Relaxed structures from a DFT study of Ni on B's site in Al7BN8 (Cm)

They can include metastable forms and reference structures, such as a clean host or a free molecule. Learned potentials proposed many of the starting structures, and made any amorphous part.

A periodic cell (42 Al, 5 B, 48 N and 1 Ni atoms, charge +3, net moment 2 μB), relaxed in DD-RSH-CAM with forces of up to 0.16 eV/Å left:
96
Lattice="9.7657 0 0.0055 4.8829 -9.1373 0.0027 -0.0177 0 -10.5579" pbc="T T T"
Al 9.731 -6.071 -10.551
Al 4.984 -6.083 -10.531
N 12.881 -6.1 -10.536
N 8.016 -3.042 -10.531
Al 9.88 -3.049 -10.517
N 3.112 -0.003 -10.525
Al 4.994 -0.005 -10.54
Al 7.326 -7.606 -9.753
Al 2.463 -1.547 -9.77
N 10.358 -7.582 -9.654
Al 12.252 -7.587 -9.664
N 5.513 -1.556 -9.68
Al 7.383 -1.543 -9.668
N 5.467 -7.635 -9.632
Al 2.479 -4.628 -9.65
N 10.365 -4.592 -9.626
N 5.481 -4.545 -9.631
Al 7.357 -4.518 -9.644
N 10.365 -1.497 -9.625
N 8.026 -7.447 -7.974
N 3.193 -1.779 -8.016
Al 4.884 -7.567 -7.873
Al 9.969 -7.574 -7.86
Al 4.95 -4.596 -7.86
Al 9.827 -4.545 -7.856
Al 5.102 -1.586 -7.896
Al 9.777 -1.568 -7.87
N 12.739 -7.494 -7.798
N 3.035 -4.772 -7.799
N 7.919 -4.375 -7.794
N 7.866 -1.641 -7.8
N 5.519 -9.125 -6.992
N 5.545 -6.103 -6.995
N 10.594 -6.062 -6.989
B 12.218 -6.089 -6.988
Al 7.37 -5.963 -6.979
Al 2.479 -3.193 -6.97
N 5.725 -3.083 -6.998
B 7.337 -3.05 -7.001
N 10.423 -3.036 -6.99
Ni 2.607 -0.042 -7.047
N 5.457 -0.012 -6.996
Al 7.363 -0.001 -6.971
N 12.744 -6.095 -5.402
N 7.862 -3.037 -5.403
Al 4.874 -6.1 -5.28
N 8.004 -6.096 -5.26
N 3.122 -3.041 -5.261
Al 5.004 -3.048 -5.257
Al 9.753 -3.027 -5.277
Al 4.946 -9.131 -5.2
Al 9.859 -9.13 -5.221
N 12.842 -9.133 -5.235
Al 9.884 -6.083 -5.248
N 7.931 -9.134 -5.062
Al 2.51 -4.552 -4.384
N 5.484 -4.597 -4.359
Al 7.354 -4.587 -4.426
N 10.367 -4.529 -4.359
Al 7.376 -1.499 -4.352
N 5.477 -7.587 -4.338
N 10.374 -7.611 -4.334
Al 12.256 -7.629 -4.344
Al 7.343 -7.506 -4.26
Al 2.462 -1.633 -4.264
N 5.492 -1.514 -4.344
N 10.363 -1.542 -4.337
Al 4.939 -7.63 -2.559
Al 9.834 -7.593 -2.558
Al 4.94 -4.567 -2.585
Al 10.068 -4.52 -2.572
Al 4.974 -1.539 -2.565
Al 9.83 -1.488 -2.558
N 12.787 -7.745 -2.505
N 7.914 -7.46 -2.46
N 7.804 -4.753 -2.523
N 3.008 -4.448 -2.529
N 3.055 -1.683 -2.47
N 7.922 -1.383 -2.518
N 5.551 -9.13 -1.705
N 10.588 -9.128 -1.732
B 12.214 -9.111 -1.712
N 5.695 -6.091 -1.73
B 7.315 -6.139 -1.68
N 10.405 -6.066 -1.711
Al 12.268 -6.104 -1.689
N 5.575 -3.073 -1.733
B 2.49 -3.045 -1.703
Al 7.402 -2.973 -1.668
N 10.604 -3.002 -1.706
Al 2.501 -0.006 -1.7
N 3.001 -3.09 -0.162
N 12.745 -9.132 -0.131
N 7.852 -6.065 -0.149
Al 14.643 -9.135 0.007
Al 4.901 -3.065 -0.011

A periodic cell (42 Al, 5 B, 48 N and 1 Ni atoms, charge +3, net moment 2 μB), relaxed in DD-RSH-CAM with forces of up to 0.12 eV/Å left:
96
Lattice="9.7657 0 0.0055 4.8829 -9.1373 0.0027 -0.0177 0 -10.5579" pbc="T T T"
Al 4.987 -6.082 -10.531
N 12.885 -6.099 -10.537
Al 9.874 -3.051 -10.52
N 8.011 -3.044 -10.529
N 3.113 -0.005 -10.523
Al 4.997 -0.001 -10.544
Al 7.331 -7.606 -9.754
Al 2.456 -1.552 -9.776
N 10.375 -7.584 -9.665
Al 12.257 -7.59 -9.671
Al 2.478 -4.626 -9.651
N 5.504 -1.555 -9.674
Al 7.38 -1.544 -9.668
N 5.471 -7.635 -9.633
N 10.364 -4.593 -9.628
N 5.48 -4.544 -9.628
Al 7.354 -4.521 -9.644
N 10.363 -1.5 -9.631
N 8.034 -7.395 -7.985
N 3.167 -1.784 -8.022
Al 4.888 -7.561 -7.879
Al 9.969 -7.564 -7.882
Al 4.943 -4.594 -7.859
Al 9.826 -4.55 -7.858
Al 5.092 -1.581 -7.892
Al 9.777 -1.575 -7.877
N 12.741 -7.5 -7.798
N 3.031 -4.775 -7.801
N 7.914 -4.374 -7.795
N 7.864 -1.64 -7.8
N 5.52 -9.136 -7.001
N 5.535 -6.099 -6.991
N 10.596 -6.063 -6.989
B 12.219 -6.093 -6.991
Al 7.355 -5.955 -6.966
Al 2.47 -3.198 -6.971
N 5.719 -3.079 -6.997
B 7.333 -3.047 -7.001
N 10.417 -3.041 -6.992
Ni 2.66 -0.008 -7.026
N 5.438 -0.004 -6.994
Al 7.353 -0.003 -6.972
N 12.739 -6.096 -5.402
N 7.862 -3.039 -5.404
Al 4.865 -6.1 -5.279
N 8 -6.091 -5.254
N 3.123 -3.04 -5.265
Al 5.005 -3.049 -5.253
Al 9.752 -3.028 -5.279
Al 4.952 -9.134 -5.195
Al 9.859 -9.135 -5.205
Al 9.881 -6.087 -5.249
N 7.963 0.001 -5.243
N 7.941 -9.123 -5.024
Al 2.512 -4.552 -4.39
N 5.482 -4.599 -4.358
Al 7.35 -4.584 -4.426
N 10.368 -4.53 -4.363
Al 7.378 -1.503 -4.351
N 5.471 -7.585 -4.338
N 10.379 -7.611 -4.333
Al 12.259 -7.632 -4.345
Al 7.333 -7.495 -4.254
Al 2.466 -1.636 -4.261
N 5.502 -1.52 -4.342
N 10.365 -1.545 -4.337
Al 4.939 -7.631 -2.557
Al 9.836 -7.595 -2.559
Al 4.939 -4.567 -2.584
Al 10.096 -4.523 -2.575
Al 4.977 -1.541 -2.565
Al 9.829 -1.49 -2.558
N 12.79 -7.748 -2.504
N 7.917 -7.461 -2.458
N 7.789 -4.75 -2.517
N 3.008 -4.452 -2.535
N 3.057 -1.685 -2.468
N 7.924 -1.386 -2.519
N 5.554 -9.131 -1.706
N 10.589 -9.131 -1.735
B 12.217 -9.116 -1.713
N 5.695 -6.091 -1.729
B 7.315 -6.138 -1.679
N 10.41 -6.069 -1.712
Al 12.272 -6.108 -1.69
N 5.574 -3.073 -1.729
B 2.49 -3.046 -1.704
Al 7.401 -2.978 -1.669
N 10.605 -3.001 -1.705
Al 2.505 -0.008 -1.7
N 2.998 -3.092 -0.166
N 7.857 -6.065 -0.149
N 7.866 0 -0.136
Al 14.643 -9.136 0.006
Al 9.755 -6.076 0.006
Al 4.896 -3.066 -0.01

A periodic cell (42 Al, 5 B, 48 N and 1 Ni atoms, charge -3), relaxed in DD-RSH-CAM with forces of up to 0.11 eV/Å left:
96
Lattice="9.7657 0 0.0055 4.8829 -9.1373 0.0027 -0.0177 0 -10.5579" pbc="T T T"
Al 4.988 -6.08 -10.538
Al 9.723 -6.109 -10.539
N 12.878 -6.074 -10.531
N 7.996 -3.063 -10.533
Al 9.871 -3.057 -10.536
Al 4.84 -3.028 -10.542
Al 4.986 0.001 -10.545
Al 7.374 -7.671 -9.667
N 5.465 -7.625 -9.663
N 10.408 -7.602 -9.678
Al 12.256 -7.579 -9.653
Al 7.372 -1.558 -9.657
Al 2.491 -1.467 -9.67
N 5.525 -1.534 -9.681
N 10.349 -1.512 -9.66
Al 2.468 -4.586 -9.637
Al 7.351 -4.551 -9.634
N 10.345 -4.602 -9.626
N 5.463 -4.534 -9.629
N 8.052 -7.26 -8.02
N 3.173 -1.879 -8.027
Al 4.903 -7.589 -7.869
Al 9.843 -7.642 -7.882
Al 4.961 -1.496 -7.886
Al 9.785 -1.547 -7.867
N 12.744 -7.446 -7.818
N 3 -4.784 -7.79
Al 4.914 -4.56 -7.848
Al 9.797 -4.578 -7.845
N 7.883 -4.353 -7.786
N 7.861 -1.691 -7.822
Ni 2.88 -0.002 -7.71
B 12.194 -6.108 -7.062
B 7.31 -3.029 -7.063
N 5.518 -6.072 -6.994
N 10.594 -6.089 -7.009
Al 7.361 -5.993 -6.982
Al 2.478 -3.144 -6.986
N 10.401 -3.065 -6.992
N 5.712 -3.049 -7.011
N 0.305 0.001 -7.03
N 5.6 -0.001 -6.933
Al 7.485 -0.001 -6.949
N 12.759 -6.103 -5.362
N 7.877 -3.034 -5.366
Al 4.874 -6.098 -5.277
Al 9.895 -6.094 -5.266
N 3.127 -3.067 -5.252
Al 5.013 -3.043 -5.268
Al 9.757 -3.039 -5.275
Al 0.084 0 -5.256
N 8.008 -6.07 -5.248
Al 4.898 0 -5.203
N 7.965 0 -5.159
N 3.12 0 -4.864
Al 2.496 -4.559 -4.368
N 5.497 -4.593 -4.357
Al 7.379 -4.578 -4.365
N 10.38 -4.544 -4.354
N 5.485 -7.584 -4.346
Al 7.379 -7.558 -4.311
N 10.405 -7.593 -4.322
Al 12.256 -7.63 -4.333
Al 2.497 -1.581 -4.314
N 10.369 -1.553 -4.343
N 5.523 -1.544 -4.325
Al 7.374 -1.507 -4.335
Al 4.952 -7.618 -2.576
Al 9.821 -7.589 -2.573
Al 4.953 -4.561 -2.582
Al 9.836 -4.576 -2.579
Al 4.939 -1.548 -2.576
Al 9.836 -1.519 -2.574
N 12.804 -7.745 -2.483
N 7.903 -7.396 -2.478
N 7.927 -4.65 -2.538
N 3.046 -4.488 -2.542
N 3.019 -1.741 -2.481
N 7.923 -1.393 -2.486
Al 2.508 0 -1.795
N 5.695 -6.082 -1.732
B 7.351 -6.105 -1.689
N 10.422 -6.081 -1.7
Al 12.262 -6.092 -1.692
N 5.539 -3.055 -1.703
N 10.578 -3.054 -1.73
B 2.468 -3.031 -1.692
Al 7.379 -3.045 -1.694
N 0.667 0.001 -1.742
N 5.709 0.001 -1.75
B 7.345 0 -1.716
N 7.842 -6.073 -0.169
N 2.96 -3.065 -0.173
N 3.15 0 -0.11
N 7.887 0 -0.126
Al 0.017 0 -0.008

A periodic cell (42 Al, 5 B, 48 N and 1 Ni atoms, charge -3), relaxed in DD-RSH-CAM with forces of up to 0.12 eV/Å left:
96
Lattice="9.7657 0 0.0055 4.8829 -9.1373 0.0027 -0.0177 0 -10.5579" pbc="T T T"
Al -0.002 0 -10.555
Al 4.996 -6.066 -10.545
Al 9.708 -6.125 -10.537
N 12.885 -6.06 -10.54
N 8.002 -3.078 -10.544
Al 9.878 -3.07 -10.542
Al 4.826 -3.012 -10.54
N 5.43 -7.609 -9.66
N 10.442 -7.606 -9.691
Al 12.286 -7.574 -9.668
Al 7.404 -1.564 -9.671
N 5.559 -1.531 -9.694
N 10.312 -1.528 -9.657
Al 7.341 -7.733 -9.585
Al 2.473 -4.572 -9.644
Al 7.356 -4.565 -9.641
N 10.349 -4.613 -9.631
N 5.466 -4.523 -9.634
Al 2.458 -1.405 -9.588
N 8.156 -7.202 -8.053
N 3.276 -1.936 -8.054
Al 4.895 -7.586 -7.866
Al 9.909 -7.574 -7.896
Al 4.918 -4.559 -7.854
Al 9.801 -4.578 -7.852
Al 5.028 -1.564 -7.899
Al 9.78 -1.548 -7.863
N 12.741 -7.455 -7.81
N 3.01 -4.798 -7.786
N 7.893 -4.339 -7.782
N 7.859 -1.681 -7.814
Ni 2.407 -0.007 -7.268
B 12.209 -6.098 -7.056
B 7.327 -3.039 -7.058
N 5.197 -9.134 -7
N 5.532 -6.075 -7
N 10.626 -6.068 -6.992
Al 7.382 -5.998 -6.999
Al 2.5 -3.139 -7.002
N 5.744 -3.069 -6.995
N 10.416 -3.061 -6.998
N 5.538 0 -7
Al 7.435 0 -6.969
N 12.77 -6.104 -5.355
N 7.888 -3.033 -5.358
Al 4.885 -6.098 -5.279
N 8.008 -6.072 -5.255
Al 9.891 -6.09 -5.264
N 3.126 -3.066 -5.257
Al 5.008 -3.048 -5.268
Al 9.768 -3.039 -5.276
Al 4.879 0 -5.252
Al 0.053 0.001 -5.232
N 7.935 0 -5.185
N 3.069 -0.001 -5.043
Al 2.504 -4.556 -4.367
N 5.505 -4.592 -4.359
Al 7.387 -4.582 -4.365
N 10.388 -4.545 -4.356
N 5.483 -7.588 -4.344
Al 7.377 -7.573 -4.338
N 10.39 -7.607 -4.343
Al 12.249 -7.63 -4.336
Al 2.494 -1.565 -4.341
N 5.508 -1.53 -4.346
Al 7.367 -1.508 -4.338
N 10.366 -1.548 -4.342
Al 4.961 -7.62 -2.57
Al 9.825 -7.592 -2.581
Al 4.954 -4.557 -2.586
Al 9.836 -4.58 -2.583
Al 4.942 -1.545 -2.584
Al 9.845 -1.517 -2.567
N 12.81 -7.743 -2.492
N 7.909 -7.432 -2.498
N 7.927 -4.665 -2.535
N 3.045 -4.473 -2.537
N 3.025 -1.706 -2.501
N 7.928 -1.395 -2.495
N 5.727 0.001 -1.773
N 5.697 -6.08 -1.742
B 7.349 -6.105 -1.693
N 10.418 -6.086 -1.704
Al 12.259 -6.087 -1.693
N 5.535 -3.05 -1.708
Al 7.376 -3.051 -1.697
N 10.58 -3.056 -1.738
B 2.466 -3.033 -1.695
N 0.676 0.001 -1.723
Al 2.52 0 -1.737
B 7.355 0 -1.728
N 7.832 -6.089 -0.177
N 2.95 -3.049 -0.181
N 3.2 0 -0.059
N 7.895 0 -0.143
Al 5.052 0 -0.009

A periodic cell (42 Al, 6 B and 48 N atoms), relaxed in DD-RSH-CAM with forces of up to 0.19 eV/Å left:
96
Lattice="9.7657 0 0.0055 4.8829 -9.1373 0.0027 -0.0177 0 -10.5579" pbc="T T T"
Al 4.883 -3.046 -10.551
Al 4.979 -6.105 -10.496
N 12.879 -6.094 -10.528
N 8.017 -3.046 -10.545
Al 9.898 -3.05 -10.542
N 3.123 -0.02 -10.515
Al 5.005 -0.005 -10.529
Al 9.747 -0.009 -10.542
Al 7.367 -4.539 -9.665
N 5.485 -7.652 -9.614
Al 7.362 -7.697 -9.589
N 10.361 -7.588 -9.634
Al 12.245 -7.584 -9.637
Al 2.483 -4.604 -9.641
N 5.491 -4.553 -9.635
N 10.363 -4.604 -9.643
Al 7.375 -1.558 -9.65
Al 2.49 -1.509 -9.629
N 5.493 -1.547 -9.629
N 10.376 -1.504 -9.628
Al 9.838 -4.56 -7.86
Al 4.955 -1.506 -7.851
Al 9.839 -1.537 -7.851
N 7.921 -7.753 -7.77
Al 4.949 -7.604 -7.837
Al 9.843 -7.623 -7.846
N 12.798 -7.483 -7.792
N 3.04 -4.698 -7.798
Al 4.964 -4.577 -7.849
N 7.926 -4.464 -7.827
N 7.918 -1.638 -7.811
N 3.037 -1.395 -7.785
B 7.336 -9.135 -6.976
N 10.426 -9.133 -6.982
Al 12.265 -9.133 -6.974
N 5.551 -6.091 -6.988
Al 7.391 -6.086 -6.97
N 10.597 -6.091 -7.01
B 12.225 -6.091 -6.993
Al 2.504 -3.049 -6.974
N 5.711 -3.037 -7.018
B 7.342 -3.003 -7
N 10.432 -3.047 -7
N 0.825 0 -7.004
N 7.865 -3.01 -5.479
N 7.86 -9.128 -5.377
N 12.761 -6.097 -5.401
Al 9.761 -9.134 -5.266
N 12.902 -9.124 -5.25
Al 4.89 -6.09 -5.274
N 3.153 -3.037 -5.255
Al 5.027 -3.039 -5.254
Al 9.768 -3.05 -5.283
Al 0.132 0 -5.251
N 8.025 -6.072 -5.239
Al 9.909 -6.076 -5.25
Al 7.372 -7.557 -4.351
Al 12.254 -7.638 -4.361
N 5.509 -4.593 -4.355
Al 2.538 -4.536 -4.37
Al 7.404 -4.527 -4.4
N 10.447 -4.536 -4.39
Al 2.496 -1.559 -4.361
N 5.51 -1.492 -4.354
Al 7.391 -1.482 -4.365
N 5.498 -7.588 -4.344
N 10.363 -7.631 -4.341
N 10.375 -1.551 -4.347
N 8.063 -4.313 -2.727
Al 4.934 -7.657 -2.58
Al 9.85 -7.583 -2.556
Al 5.012 -4.559 -2.567
Al 9.867 -4.505 -2.622
Al 4.979 -1.531 -2.575
Al 9.84 -1.518 -2.567
N 12.798 -7.71 -2.513
N 7.896 -7.503 -2.451
N 3.088 -4.436 -2.505
N 3.066 -1.66 -2.52
N 7.915 -1.294 -2.499
N 10.585 -9.118 -1.725
B 12.235 -9.121 -1.726
N 5.734 -6.156 -1.691
Al 12.262 -6.066 -1.699
N 10.416 -6.05 -1.73
B 2.488 -3.05 -1.709
N 5.564 -3.041 -1.704
Al 7.411 -2.966 -1.729
N 10.656 -3.026 -1.723
Al 2.501 -0.066 -1.676
N 0.667 -0.009 -1.705
B 7.23 -6.443 -1.524
N 12.751 -9.129 -0.112
N 7.848 -6.161 -0.131
N 3.005 -3.053 -0.111
Al 9.771 -6.097 -0.014

A periodic cell (42 Al, 5 B, 48 N and 1 Ni atoms, charge +3, net moment 2 μB), relaxed in HSE06 with forces of up to 0.28 eV/Å left:
96
Lattice="9.7657 0 0.0055 4.8829 -9.1373 0.0027 -0.0177 0 -10.5579" pbc="T T T"
Al 4.955 -6.102 -10.512
N 12.866 -6.095 -10.542
Al 9.853 -3.076 -10.504
N 7.998 -3.037 -10.54
N 3.109 -0.02 -10.506
Al 4.992 -0.014 -10.521
N 10.376 -7.599 -9.656
Al 12.245 -7.589 -9.652
Al 7.345 -4.534 -9.66
Al 2.461 -1.555 -9.709
N 5.475 -1.573 -9.666
Al 7.346 -1.537 -9.669
N 10.355 -1.515 -9.65
N 5.46 -7.66 -9.636
Al 7.334 -7.663 -9.64
N 5.475 -4.563 -9.647
N 10.339 -4.621 -9.628
Al 12.222 -4.634 -9.625
Al 4.889 -7.555 -7.881
Al 9.893 -7.582 -7.876
N 7.977 -7.538 -7.9
Al 4.949 -4.587 -7.863
Al 9.814 -4.569 -7.856
N 3.073 -1.607 -7.924
Al 4.997 -1.556 -7.884
Al 9.773 -1.588 -7.897
N 12.756 -7.486 -7.797
N 3.032 -4.76 -7.805
N 7.902 -4.394 -7.821
N 7.865 -1.625 -7.837
Al 12.23 -9.129 -6.991
N 5.534 -6.099 -6.992
N 10.603 -6.08 -7.009
B 12.214 -6.08 -7.002
Al 7.368 -6.011 -6.992
Al 2.489 -3.144 -7.007
N 5.711 -3.057 -7.025
N 10.424 -3.052 -7.019
B 7.336 -3.013 -7.049
N 0.634 -0.012 -7.015
Ni 2.554 -0.002 -7.025
N 5.474 -0.003 -6.997
N 7.878 -2.964 -5.519
N 12.742 -6.084 -5.397
N 12.867 -9.11 -5.26
Al 4.87 -6.088 -5.273
N 8.028 -6.083 -5.269
Al 9.906 -6.089 -5.266
N 3.147 -3.063 -5.287
Al 5.02 -3.068 -5.268
Al 9.766 -3.034 -5.311
Al 4.966 -9.13 -5.194
N 7.905 -9.095 -5.173
Al 9.801 -9.124 -5.234
Al 7.45 -4.494 -4.559
Al 12.248 -7.614 -4.359
N 5.552 -4.61 -4.388
Al 2.476 -4.536 -4.412
N 10.362 -4.528 -4.371
Al 2.546 -1.579 -4.413
N 10.403 -1.558 -4.381
Al 7.356 -1.476 -4.423
N 5.479 -7.583 -4.331
N 10.373 -7.62 -4.339
Al 7.353 -7.509 -4.296
N 5.475 -1.521 -4.349
N 7.845 -4.292 -2.75
Al 4.895 -7.662 -2.578
Al 9.845 -7.591 -2.571
Al 5.856 -4.63 -2.59
Al 9.716 -4.551 -2.623
Al 4.893 -1.567 -2.584
Al 10.46 -1.585 -2.58
N 12.765 -7.694 -2.501
N 2.802 -4.387 -2.499
N 2.913 -1.64 -2.527
N 7.686 -1.181 -2.516
N 7.914 -7.481 -2.435
Al 7.41 -9.13 -1.659
B 12.188 -9.036 -1.706
N 5.785 -6.233 -1.663
Al 12.211 -6.094 -1.677
N 10.363 -6.049 -1.741
N 5.549 -3.051 -1.724
N 10.587 -3.143 -1.677
Al 7.421 -2.85 -1.68
N 0.658 -0.016 -1.714
N 5.643 0.001 -1.74
B 2.416 -3.158 -1.62
B 7.258 -6.513 -1.465
N 2.972 -3.099 -0.15
N 12.725 -9.118 -0.143
N 7.857 -6.146 -0.134
Al 9.765 -6.109 -0.003
Al 4.875 -3.081 -0.018
Al 9.735 -0.022 0

A periodic cell (42 Al, 5 B, 48 N and 1 Ni atoms, charge +2, net moment 3 μB), relaxed in HSE06 with forces of up to 0.10 eV/Å left:
96
Lattice="9.7657 0 0.0055 4.8829 -9.1373 0.0027 -0.0177 0 -10.5579" pbc="T T T"
Al 4.997 -6.083 -10.535
Al 9.738 -6.084 -10.548
N 12.889 -6.096 -10.537
N 8.014 -3.046 -10.528
Al 9.881 -3.049 -10.522
N 3.122 -0.004 -10.529
Al 5.002 -0.001 -10.54
Al 7.354 -7.616 -9.708
N 10.38 -7.586 -9.657
Al 12.254 -7.591 -9.664
N 5.5 -1.553 -9.662
Al 2.478 -1.533 -9.717
Al 7.372 -1.545 -9.663
N 5.478 -7.636 -9.641
Al 2.482 -4.616 -9.648
N 10.364 -4.595 -9.63
N 5.48 -4.544 -9.63
Al 7.359 -4.529 -9.642
N 10.366 -1.498 -9.635
Al 4.899 -7.552 -7.889
Al 9.889 -7.583 -7.88
N 7.973 -7.533 -7.921
Al 4.941 -4.582 -7.856
Al 9.825 -4.559 -7.854
N 3.086 -1.611 -7.926
Al 5.005 -1.556 -7.885
Al 9.781 -1.587 -7.885
N 12.759 -7.496 -7.799
N 3.026 -4.751 -7.797
N 7.909 -4.393 -7.794
N 7.872 -1.649 -7.799
N 5.535 -6.093 -6.993
N 10.597 -6.079 -7.004
B 12.214 -6.085 -6.999
Al 7.371 -6.015 -6.987
Al 2.487 -3.129 -6.985
N 5.714 -3.06 -7.011
B 7.33 -3.053 -7.01
N 10.417 -3.048 -6.992
N 0.636 -0.004 -7.012
Ni 2.569 -0.004 -7.016
N 5.472 -0.001 -6.993
Al 7.35 -0.002 -6.977
N 12.738 -6.097 -5.405
N 7.858 -3.044 -5.406
Al 4.87 -6.098 -5.28
N 8.009 -6.099 -5.259
Al 9.889 -6.1 -5.258
N 3.128 -3.046 -5.261
Al 5.01 -3.041 -5.262
Al 9.749 -3.034 -5.282
Al 0.089 -0.002 -5.192
N 3.01 -0.001 -5.155
Al 4.913 0.001 -5.226
N 7.985 -0.003 -5.248
Al 12.259 -7.638 -4.353
Al 2.513 -4.552 -4.393
N 5.485 -4.595 -4.36
Al 7.361 -4.597 -4.422
N 10.367 -4.538 -4.367
Al 7.378 -1.505 -4.357
N 5.481 -7.584 -4.342
N 10.382 -7.625 -4.339
Al 7.359 -7.541 -4.291
Al 2.486 -1.603 -4.294
N 10.371 -1.557 -4.338
N 5.503 -1.51 -4.348
Al 4.947 -7.627 -2.564
Al 9.835 -7.6 -2.568
Al 4.939 -4.569 -2.587
Al 10.08 -4.529 -2.577
Al 4.977 -1.54 -2.571
Al 9.83 -1.495 -2.562
N 12.793 -7.753 -2.506
N 7.918 -7.466 -2.472
N 7.806 -4.751 -2.514
N 3.008 -4.454 -2.535
N 3.055 -1.688 -2.477
N 7.925 -1.389 -2.52
N 5.554 -9.131 -1.715
N 10.594 -9.133 -1.736
B 12.218 -9.122 -1.711
N 5.703 -6.088 -1.736
B 7.338 -6.139 -1.688
N 10.411 -6.075 -1.712
Al 12.278 -6.109 -1.695
N 5.569 -3.074 -1.729
B 2.494 -3.028 -1.7
Al 7.406 -2.997 -1.676
N 10.604 -3.005 -1.71
Al 2.508 -0.009 -1.698
N 2.994 -3.076 -0.16
N 7.858 -6.075 -0.146
N 7.869 -0.001 -0.138
Al 4.895 -3.058 -0.004
Al 0.001 0.001 -0.006
